Computed values

* rhombohedral Mg2Sc3CrS8 (space group R-3m), (01-12) facet: r2SCAN surface energy 0.64 J/m²
* orthorhombic FeCoSi (space group Pnma), (013) facet: r2SCAN surface energy 1.84 J/m²
* orthorhombic La3Pd2Ge2 (space group Immm): r2SCAN density 7.21 g/cm³, energy above competing phases 51 meV/atom, cohesive energy 4.88 eV/atom, states at Fermi level 0.82 per eV per atom
* rhombohedral ScIn3S6 (space group R3): r²SCAN+rVV10 net moment 0.00 μB per atom
* CaCuSb (space group P63/mmc), (0001) surface: r²SCAN+rVV10 work function 1.60 eV
* huebnerite MnWO4: r²SCAN+U+rVV10 energy of formation -2.26 eV per atom [measured: formation enthalpy = -312.5 kcal/mol (298 K, combustion calorimetry)]
* ZnRh2O4 (space group Fd-3m): r²SCAN+rVV10 density 7.26 g/cm³, energy above competing phases -28 meV/atom, cohesive energy 4.71 eV/atom
* inverse Heusler Fe2CoSi, j: 0.5, double counting: fixed, bands: r2scan, kelvin: 600: r²SCAN+DMFT at 600 K with J = 0.5 eV and a fixed double counting magnetic ions' share of the states at the poorer edge of the gap by DMFT, taken as 0 if there is no gap or a wide band sets it 0.00 %